Simulation summary

Ga2Mg2Pt [#12] by DFT (r2SCAN) -> bulk modulus 79 GPa
BaIn2PtSn [#107] by DFT (r2SCAN) -> Ba 5p orbital occupancy per atom 6.0, occupied Ba 5p band centre relative to E_F -13.70 eV, Pt 5d orbital occupancy per atom 9.1, occupied Pt 5d band centre relative to E_F -3.11 eV, In 5s orbital occupancy per atom 1.3, occupied In 5s band centre relative to E_F -5.41 eV
Ca3In2Ni4 [#12] by DFT (r2SCAN) -> DOS at the Fermi level 0.68 per eV per atom
AcNa2PmTe4 [#10] by hybrid DFT (HSE06) (remark: 4f levels left out) -> calculated band gap 1.99 eV